Crystal  Space group  Method  Magnetic moment per atom [μ_B/atom]
Pt₃Al  P4/mbm  r²SCAN  0.00